Simulation summary

Q: What does r2SCAN+rVV10 give for C13H11Br2NO3S2 (P-1)?
A: The DOS effective mass md* of the conduction band is 9.6 m₀, the effective density of states for electrons at T = 300 K is 7.5e+20 cm⁻³, the energy difference between the first and second conduction bands is 0.01 eV, the effective mass of a hole (m*h) is 4.5 m₀, the valence-band density-of-states effective mass is 4.6 m₀ and the effective density of states in the valence band at 300 K is 2.5e+20 cm⁻³.

Q: What does r2SCAN give for W4V5Ti (P4/mmm)?
A: The D(EF) is 0.98 per eV per atom.

Task: estimate the r2SCAN+rVV10 result for InAu2SbSe4 (P1).
Answer: minimum gold–selenium bond distance d_min 2.42 Å, minimum indium–selenium bond distance d_min 2.52 Å and minimum antimony–selenium bond distance d_min 2.65 Å

Q: What does HSE06 give for C8H7NO2S (P2_1/c)?
A: The calculated energy band gap is 4.4 eV.

In experiments on C (Fd-3m), the longitudinal speed of sound is 18.3 km/s (diamond), the transverse speed of sound is 12.3 km/s (diamond, derived from measured elastic constants) and the Debye temperature is 2240 K (diamond).
Task: estimate the r2SCAN result for C (Fd-3m).
Answer: B/G 0.82, longitudinal sound velocity 18.3 km s⁻¹, sound velocity vT (shear mode) 12.5 km s⁻¹, mean acoustic wave velocity 13.6 km s⁻¹, Debye characteristic temperature 2271 K and minimal lattice thermal conductivity (k_min) 7.6 W/(m K)

Task: estimate the r2SCAN+rVV10 result for Cr2TaTe6 (C2/m).
Answer: formation energy -0.4 eV per atom

Q: What does r2SCAN give for MnCu7Al4 (P-1)?
A: The plasma frequency is 3.99 eV, the root-mean-square Fermi velocity is 5.16 ×10⁵ m/s, the product of resistivity and mean free path is 17.3 ×10⁻¹⁶ Ω m², the lowest plasma frequency ωp is 3.49 eV, the largest principal plasma frequency is 4.45 eV and the product of resistivity and electron mean free path along the most favourable axis is 14.8 ×10⁻¹⁶ Ω m².

Task: estimate the r2SCAN result for Ga5Mn6 (P6_3/mmc) (remark: metallic, and in good metals electrons carry most of the heat).
Answer: B/G 1.32, longitudinal sound velocity 4.90 km s⁻¹, sound velocity vT (shear mode) 3.01 km s⁻¹, mean acoustic wave velocity 3.32 km s⁻¹, Debye characteristic temperature 403 K and minimal lattice thermal conductivity (k_min) 1.0 W/(m K)

Q: What does r2SCAN give for ZnFe2Ti2 (Immm)?
A: The mean Bader effective charge QB of Ti is 1.23 e, the mean Bader effective charge QB of Fe is -1.01 e and the mean Bader effective charge QB of Zn is -0.43 e.

Task: estimate the r2SCAN+rVV10 result for Sn2InGeTe4 (P2/m).
Answer: imaginary part of the dielectric constant due to interband transitions at 0.5 eV 23, imaginary part of the dielectric constant due to interband transitions at 0.75 eV 39, imaginary part of the dielectric constant due to interband transitions at 1 eV 48, imaginary part of the dielectric constant due to interband transitions at 1.25 eV 44, imaginary part of the dielectric constant due to interband transitions at 1.5 eV 43 and imaginary part of the dielectric constant due to interband transitions at 2 eV 44

Task: estimate the r2SCAN+U+rVV10 result for Cu3CdCl8 (C2/m).
Answer: mean Bader effective charge QB of Cu 1.02 e, mean Bader effective charge QB of Cd 1.20 e and mean Bader effective charge QB of Cl -0.53 e

Q: What does r2SCAN give for AuPd2Ba (R-3m)?
A: The calculated fundamental gap including spin–orbit effects is 0.00 eV.

Q: What does r2SCAN give for the 119Sn Mössbauer spectrum of wurtzite-stannite SnZnCu2S4?
A: The Sn IS vs. CaSnO3 or SnO2 is 1.61 mm/s, the tin quadrupole splitting Δ is -0.11 mm/s, the zz component of the Sn electric-field-gradient tensor in its principal axis system is 1.26 ×10²¹ V/m² and the EFG asymmetry (Sn) is 0.30.

Q: What does r2SCAN give for Sc3IrGa2AlGe2 (Amm2)?
A: The formation energy is -0.9 eV per atom.

Q: What does r2SCAN give for MgZn7Se8 (F-43m)?
A: The 3d orbital population per Zn atom (occupied states) is 10, the DOS-weighted average of E − E_VBM over occupied Zn 3d states is -6.29 eV, the 4p orbital population per Se atom (occupied states) is 5.2 and the DOS-weighted average of E − E_VBM over occupied Se 4p states is -2.31 eV.

Q: What does r2SCAN give for Mg3SnN (Pm-3m)?
A: The reflectance at 450 nm is 32 %, the reflectance at 550 nm is 27 %, the reflectance at 633 nm is 20 % and the reflectance at 650 nm is 22 %.